DFT results

With PBE0-D3(BJ), we obtain for gaseous Zr(OMe)4(NMe3) a dipole moment of 1.32 D, a HOMO energy of -7.12 eV, a calculated HOMO-LUMO gap of 6.85 eV, a zero-point energy of 755.3 kJ/mol, a standard entropy at 298 K of 673 J/(mol K) and a harmonic wavenumber of the strongest infrared band of 1193 cm-1.
Calculations on gaseous MoF5 with PBE0-D3(BJ) yield a dipole moment of 0.73 D, a HOMO energy of -8.03 eV, a calculated HOMO-LUMO gap of 3.21 eV, a zero-point energy of 29.0 kJ/mol and a standard entropy at 298 K of 363 J/(mol K).
With PBE0-D3(BJ), we obtain for gaseous Rh(EtCp)(cod) (cod: 1,5-cyclooctadiene) a dipole moment of 0.45 D, a HOMO energy of -5.37 eV, a calculated HOMO-LUMO gap of 5.14 eV, a zero-point energy of 850.2 kJ/mol and a standard entropy at 298 K of 506 J/(mol K).
Calculations on an isolated pair of neutral Li and Hf atoms (lowest electronic state found, positive if the Hf end is positive) with scalar-relativistic r²SCAN yield a dipole moment (0.125 Å apart) of 0.28 D, a dipole moment (0.15 Å apart) of 0.22 D, a dipole moment (0.2 Å apart) of 0.16 D, a dipole moment (0.25 Å apart) of 0.20 D, a dipole moment (0.3 Å apart) of 0.27 D and a dipole moment (0.35 Å apart) of 0.77 D.
Calculations on gaseous Si(OCH3)2(N(SiH3)2)(CH2CH2CH3) with ωB97X-D3(BJ) yield a dipole moment of 1.59 D.
With ωB97M-V without VV10//ωB97X-D3(BJ), we obtain for gaseous Sn(iPr)(NMe2) (name: (dimethylamido)(isopropyl)tin) a dipole moment of 0.71 D.
Calculations on gaseous Mo(C10H16Si)(CO)3 (C10H16Si has SMILES Cc1ccc([Si](C)(C)C)cc1) (from the crystal with space group P21/c, 4 formula units per primitive cell, hypothetical packing copied from the Cr analogue) with rev-vdW-DF2 yield a dipole moment of 6.48 D and a mean Mo-C bond length of 2.232 Å.
Calculations on gaseous WF5(hmds) (hmds: bis(trimethylsilyl)amido) with PBE0-D3(BJ) yield a dipole moment of 6.16 D, a HOMO energy of -8.31 eV, a calculated HOMO-LUMO gap of 4.91 eV, a zero-point energy of 636.5 kJ/mol, a standard entropy at 298 K of 651 J/(mol K) and a harmonic wavenumber of the strongest infrared band of 920 cm-1.
Calculations on an isolated pair of neutral Be and N atoms (lowest electronic state found, positive if the N end is positive) with scalar-relativistic r²SCAN yield a dipole moment (0.25 Å apart) of 3.24 D, a dipole moment (0.3 Å apart) of 2.60 D, a dipole moment (0.35 Å apart) of 2.16 D, a dipole moment (0.4 Å apart) of 1.86 D, a dipole moment (0.45 Å apart) of 1.67 D and a dipole moment (0.5 Å apart) of 1.57 D.
With ωB97M-V without VV10//ωB97X-D3(BJ), we obtain for gaseous ScH (name: scandium monohydride) (remark: a ground state's spin is unsure; spin-contaminated) a dipole moment of 2.32 D.
With ωB97M-V without VV10//ωB97X-D3(BJ), we obtain for gaseous Rh(SiH3)(CO)3 (name: tricarbonyl(silyl)rhodium) a dipole moment of 1.72 D.
With PBE0-D3(BJ), we obtain for gaseous ZrEt3 a dipole moment of 0.37 D, a HOMO energy of -4.56 eV, a calculated HOMO-LUMO gap of 3.27 eV, a zero-point energy of 491.8 kJ/mol, a standard entropy at 298 K of 492 J/(mol K) and a harmonic wavenumber of the strongest infrared band of 3020 cm-1.
Calculations on an isolated neutral N–Cl atom pair (lowest electronic state found, positive if the Cl end is positive) with scalar-relativistic r²SCAN yield a dipole moment (0.1 Å apart) of 3.27 D, a dipole moment (0.125 Å apart) of 3.05 D, a dipole moment (0.15 Å apart) of -4.00 D, a dipole moment (0.2 Å apart) of -4.58 D, a dipole moment (0.25 Å apart) of -4.72 D and a dipole moment (0.3 Å apart) of -4.70 D.
Calculations on gaseous In(OEt)3 with PBE0-D3(BJ) yield a dipole moment of 0.14 D, a HOMO energy of -7.54 eV, a calculated HOMO-LUMO gap of 5.98 eV, a zero-point energy of 549.7 kJ/mol, a standard entropy at 298 K of 520 J/(mol K) and a harmonic wavenumber of the strongest infrared band of 1133 cm-1.
Calculations on gaseous Sr(NEt2)2 with PBE0-D3(BJ) yield a dipole moment of 4.77 D, a HOMO energy of -4.54 eV, a calculated HOMO-LUMO gap of 3.30 eV, a zero-point energy of 713.4 kJ/mol, a standard entropy at 298 K of 553 J/(mol K) and a harmonic wavenumber of the strongest infrared band of 2890 cm-1.
With ωB97M-V without VV10//ωB97X-D3(BJ), we obtain for gaseous GeH2(PMe3) (name: dihydrido(trimethylphosphine)germanium) a dipole moment of 5.20 D.
With PBE0-D3(BJ), we obtain for gaseous ScCp2(NiPr2) a dipole moment of 0.22 D, a HOMO energy of -4.97 eV, a calculated HOMO-LUMO gap of 3.80 eV, a zero-point energy of 950.7 kJ/mol, a standard entropy at 298 K of 584 J/(mol K) and a harmonic wavenumber of the strongest infrared band of 802 cm-1.
Calculations on an isolated neutral Nb–Hf atom pair (lowest electronic state found, positive if the Hf end is positive) with scalar-relativistic r²SCAN yield a dipole moment (0.8 Å apart) of -0.14 D, a dipole moment (0.9 Å apart) of -0.10 D, a dipole moment (1 Å apart) of -0.41 D, a dipole moment (1.1 Å apart) of -0.47 D, a dipole moment (1.2 Å apart) of -0.37 D and a dipole moment (1.3 Å apart) of -0.25 D.
Calculations on gaseous Zr(NMe2)(OH) (name: (dimethylamido)(hydroxo)zirconium) with ωB97M-V without VV10//ωB97X-D3(BJ) (remark: a ground state's spin is unsure; spin-contaminated) yield a dipole moment of 1.83 D.
Calculations on gaseous ScHEt2 (name: diethylhydridoscandium) with ωB97M-V without VV10//ωB97X-D3(BJ) yield a dipole moment of 2.40 D.
With ωB97X-D3(BJ), we obtain for gaseous RhH(SiHCl2)(acac)(CO) (acac: acetylacetonate) a dipole moment of 4.01 D.
Calculations on gaseous Ti(MeCp)I3 (name: triiodo(methylcyclopentadienyl)titanium) with ωB97M-V without VV10//ωB97X-D3(BJ) yield a dipole moment of 4.81 D.
With scalar-relativistic r²SCAN, we obtain for an isolated pair of neutral Ga and Hg atoms (lowest electronic state found, positive if the Hg end is positive) a dipole moment (0.8 Å apart) of -1.58 D, a dipole moment (0.9 Å apart) of -0.55 D, a dipole moment (1 Å apart) of -1.24 D, a dipole moment (1.1 Å apart) of -0.77 D, a dipole moment (1.2 Å apart) of -0.52 D and a dipole moment (1.3 Å apart) of -0.16 D.
Calculations on gaseous Ni(EtCp)2 with PBE0-D3(BJ) yield a dipole moment of 0.51 D, a HOMO energy of -5.02 eV, a calculated HOMO-LUMO gap of 4.19 eV, a zero-point energy of 735.7 kJ/mol and a standard entropy at 298 K of 525 J/(mol K).